Within PBEsol on HSE06 geometries, Ge on Al's site next to a vacancy of Al in α-Al2O3 (R-3c) (charge +1, spin 3/2, about C3 symmetry, nucleus: O with 3 Al at 1.87 to 1.94 Å, with the most spin, mean of 3 alike) (remark: a state with opposed spins is lower; the ground state is unsure) is found to have an isotropic ¹⁷O hyperfine coupling a of -8.64 MHz, an axial ¹⁷O hyperfine coupling b (A∥ = a + 2b) of -31.8 MHz, a quadrupole coupling eQVzz/h of ¹⁷O of -9.38 MHz and a net spin on the atom (in its Voronoi cell) of 0.620 electrons.
Within DD-PBE0 on HSE06 geometries, a N–H defect pair (N(O)–H(i)) in rutile germanium dioxide (charge +1, spin 1/2, about Cs symmetry, nucleus: O with 3 Ge at 1.88 to 1.91 Å, 2.69 Å from the atom with the most spin, mean of 2 alike) is found to have an isotropic ¹⁷O hyperfine coupling a of -1.63 MHz, an axial ¹⁷O hyperfine coupling b (A∥ = a + 2b) of -2.39 MHz, a quadrupole coupling eQVzz/h of ¹⁷O of 7.72 MHz and a net spin on the atom (in its Voronoi cell) of 0.010 electrons.
Within PBEsol on HSE06 geometries, N on O's site in α-quartz SiO2 (P3221) (charge 0, spin 1/2, about C1 symmetry, nucleus: O with 2 Si at 1.61 to 1.62 Å, 2.74 Å from the atom with the most spin) is found to have an isotropic ¹⁷O hyperfine coupling a of 0.43 MHz, an axial ¹⁷O hyperfine coupling b (A∥ = a + 2b) of -2.69 MHz, a quadrupole coupling eQVzz/h of ¹⁷O of -4.92 MHz and a net spin on the atom (in its Voronoi cell) of 0.015 electrons.
Within r2SCAN on HSE06 geometries, an Al–N defect pair (Al(Zn)–N(O)) in IGZO (InGaZnO4) (P2/m) (Ga and Zn ordered in rows, charge +1, spin 1/2, on the O site with 2 Ga and 2 Zn at a mean 2.03 Å, about Cs symmetry, nucleus: O with 2 Ga at 1.89 to 2.17 Å and 2 Zn at 1.96 to 1.99 Å, 2.81 Å from the atom with the most spin, mean of 2 alike) (remark: in a test radical the isotropic part was over 25% off the all-electron value) is found to have an isotropic ¹⁷O hyperfine coupling a of -11.3 MHz and an axial ¹⁷O hyperfine coupling b (A∥ = a + 2b) of -5.71 MHz.
Cr on the Hf site in baddeleyite-type hafnium oxide (charge -2, spin 2, about C1 symmetry, nucleus: O with 3 Hf at 2.05 to 2.17 Å, 2.76 Å from the atom with the most spin) was studied in DD-PBE0 on HSE06 geometries, where its isotropic ¹⁷O hyperfine coupling a equals -4.01 MHz, its axial ¹⁷O hyperfine coupling b (A∥ = a + 2b) equals -0.93 MHz, its quadrupole coupling eQVzz/h of ¹⁷O equals 0.88 MHz and its net spin on the atom (in its Voronoi cell) equals 0.025 electrons.
Cu on the Hf site in ordered Hf0.5Zr0.5O2 (Pc) (polar orthorhombic phase, Hf and Zr in alternate (001) planes, charge -2, spin 1/2, about C1 symmetry, nucleus: O with 1 Hf at 2.11 Å, 2 Zr at 2.12 to 2.21 Å and 1 Cu at 2.19 Å, 2.19 Å from the atom with the most spin) was studied in PBEsol on HSE06 geometries, where its isotropic ¹⁷O hyperfine coupling a equals -26.1 MHz, its axial ¹⁷O hyperfine coupling b (A∥ = a + 2b) equals -11.7 MHz, its quadrupole coupling eQVzz/h of ¹⁷O equals -0.84 MHz and its net spin on the atom (in its Voronoi cell) equals 0.071 electrons.
P on O's site in wurtzite ZnO (P63mc) (charge 0, spin 1/2, about C1 symmetry, nucleus: O with 4 Zn at 1.96 to 1.98 Å, 3.3 Å from the atom with the most spin) was studied in PBEsol on HSE06 geometries, where its isotropic ¹⁷O hyperfine coupling a equals -8.21 MHz, its axial ¹⁷O hyperfine coupling b (A∥ = a + 2b) equals -5.20 MHz, its quadrupole coupling eQVzz/h of ¹⁷O equals -0.71 MHz and its net spin on the atom (in its Voronoi cell) equals 0.032 electrons.
A vacancy–vacancy defect pair (V(O)–V(O)) in zircon-type hafnium silicate (charge +1, spin 1/2, about C2v symmetry, nucleus: O with 1 Si at 1.66 Å and 2 Hf at 2.13 to 2.28 Å, 1.66 Å from the atom with the most spin, mean of 2 alike) was studied in PBEsol on HSE06 geometries, where its isotropic ¹⁷O hyperfine coupling a equals -0.38 MHz, its axial ¹⁷O hyperfine coupling b (A∥ = a + 2b) equals -5.17 MHz, its quadrupole coupling eQVzz/h of ¹⁷O equals -2.45 MHz and its net spin on the atom (in its Voronoi cell) equals 0.032 electrons.
Within HSE06, a N–N defect pair (N(O)–N(O)) in bixbyite indium oxide (Ia-3) (charge +1, spin 1/2, about C2 symmetry, nucleus: O with 4 In at 2.16 to 2.22 Å, 3.44 Å from the atom with the most spin, mean of 2 alike) is found to have an isotropic ¹⁷O hyperfine coupling a of 2.62 MHz, an axial ¹⁷O hyperfine coupling b (A∥ = a + 2b) of 0.59 MHz, a quadrupole coupling eQVzz/h of ¹⁷O of 1.41 MHz, a field-gradient asymmetry η of 0.73, a net spin on the atom (in its Voronoi cell) of -0.003 electrons and a net p spin on the atom (in its PAW sphere) of -0.002 electrons.
Within DD-PBE0 on HSE06 geometries, C on the O site in beta-gallium oxide (charge +1, spin 1/2, on the O site with 3 Ga at a mean 1.87 Å, about Cs symmetry, nucleus: O with 3 Ga at 1.84 to 1.96 Å, 3.2 Å from the atom with the most spin, mean of 2 alike) (remark: this charge is never the stable one) is found to have an isotropic ¹⁷O hyperfine coupling a of -5.06 MHz, an axial ¹⁷O hyperfine coupling b (A∥ = a + 2b) of -4.65 MHz, a quadrupole coupling eQVzz/h of ¹⁷O of 5.34 MHz and a net spin on the atom (in its Voronoi cell) of 0.025 electrons.
A Ti monovacancy in anatase titanium dioxide (charge 0, spin 1, about C1 symmetry, nucleus: O with 3 Ti at 1.87 to 2.15 Å, 3.53 Å from the atom with the most spin) was studied in HSE06 (remark: the state is in doubt), where its isotropic ¹⁷O hyperfine coupling a equals -1.40 MHz, its axial ¹⁷O hyperfine coupling b (A∥ = a + 2b) equals -1.22 MHz, its quadrupole coupling eQVzz/h of ¹⁷O equals -2.39 MHz, its field-gradient asymmetry η equals 0.78, its net spin on the atom (in its Voronoi cell) equals 0.012 electrons and its net p spin on the atom (in its PAW sphere) equals 0.010 electrons.
Interstitial O in monoclinic ZrO2 (P21/c) (charge +1, spin 1/2, about C1 symmetry, nucleus: O with 3 Zr at 2.06 to 2.15 Å and 1 O at 2.32 Å, 2.32 Å from the atom with the most spin) was studied in r2SCAN on HSE06 geometries (remark: this charge is never the stable one; in a test radical the isotropic part was over 25% off the all-electron value), where its isotropic ¹⁷O hyperfine coupling a equals -26.3 MHz and its axial ¹⁷O hyperfine coupling b (A∥ = a + 2b) equals -18.7 MHz.